Computed values

* WMoN2 (space group P-3m1): AM05 (remark: doubtful: it includes the strain energy of another functional's geometry) formation energy -0.42 eV/atom
* Sm3Mn4Co7B4 (samarium manganese cobalt boride) (space group Cmmm): PBE formation energy -0.25 eV/atom
* Ti4S2Se3Te3 (space group P3m1): PBE+D3(BJ) formation energy -0.92 eV/atom
* ordered Sn1.5Ge0.5C (space group P3m1): PBE formation energy 0.73 eV/atom
* ordered Ru2As0.5P0.5 (space group P4mm): r²SCAN formation energy -0.12 eV/atom
* Ge2BiGaTe5 (space group P3m1): LDA formation energy -0.13 eV/atom
* Sn3CGe2 (space group I-4m2): vdW-DF-cx formation energy 0.48 eV/atom
* Sn2ZrTiO6 (tin zirconium titanium oxide) (space group Pmm2): PBE formation energy -2.36 eV/atom
* Hf2ZrTiO8 (hafnium zirconium titanium oxide) (space group Cmmm): PBEsol formation energy -3.46 eV/atom
* Ga2NP (space group R3m): PBE formation energy -0.20 eV/atom
* Mg2CdZnO4 (magnesium cadmium zinc oxide) (space group P4mm): r2SCAN+D4 (remark: doubtful: it includes the strain energy of another functional's geometry) formation energy -2.18 eV/atom
* ordered Hf0.25Ti0.75O2 (space group Cm): r2SCAN+D3(BJ) (remark: doubtful: it includes the strain energy of another functional's geometry) formation energy -3.44 eV/atom
* AlB7N8 (space group P-6m2): rev-vdW-DF2 (remark: doubtful: it includes the strain energy of another functional's geometry) formation energy -0.98 eV/atom
* intermetallic Y4ZrNi25 (space group Cmmm): PBE formation energy -0.32 eV/atom
* intermetallic TiMoAl2 (space group Amm2): SCAN (remark: doubtful: it includes the strain energy of another functional's geometry) formation energy -0.29 eV/atom
* intermetallic Ta2MoHg (space group Fm-3m): r2SCAN+SOC formation energy 0.24 eV/atom
* AuAlTe2 (gold aluminum telluride) (space group P3m1): BLYP formation energy -0.28 eV/atom
* Al8Te2Se3S3 (space group P3m1): PBE (remark: doubtful: it includes the strain energy of another functional's geometry) formation energy -0.63 eV/atom
* InBN2 (space group P-4m2): PET-OMAD-S (machine-learned potential) formation energy -0.10 eV/atom
* Ir2Pt2AlAs (space group P4mm): PBEsol formation energy -0.19 eV/atom
* ordered Cd0.25Zn0.75S (space group Amm2): PBEsol formation energy -0.70 eV/atom
* TiMoN2 (titanium molybdenum nitride) (space group P-6m2): r²SCAN formation energy -1.12 eV/atom
* ordered Sn0.2Si0.8C (space group R3m): revPBE+D3(BJ) (remark: doubtful: it includes the strain energy of another functional's geometry) formation energy -0.03 eV/atom
* LaPd2Al3 (space group P6/mmm): PET-OMat-S (machine-learned potential) formation energy -0.85 eV/atom
* PdSeS (space group Pca2_1): LAK (remark: doubtful: it includes the strain energy of another functional's geometry) formation energy -0.31 eV/atom
* NbZrSrKO6 (space group P4/nmm): PBEsol formation energy -2.98 eV/atom
* SnCuO2 (tin copper oxide), two-dimensional crystal: MACE-MPA-0 (machine-learned potential) formation energy -0.97 eV/atom
* Ta4TiN5 (tantalum titanium nitride) (space group P-6m2): PET-OMat-S (machine-learned potential) formation energy -1.28 eV/atom
* PbSe (lead selenide) (space group P6_3/mmc): SCAN (remark: doubtful: it includes the strain energy of another functional's geometry) formation energy -0.45 eV/atom; vs experiment: PbSe (Fm-3m): formation enthalpy -102.9 kJ/mol (298 K)
* Sn3STe2 (space group I4/mmm): r²SCAN formation energy -0.25 eV/atom
* SnGeSeTe (space group R3m): vdW-DF-cx (remark: doubtful: it includes the strain energy of another functional's geometry) formation energy -0.25 eV/atom
* ordered Sn0.5Ge0.5O2 (space group P321): r²SCAN formation energy -1.55 eV/atom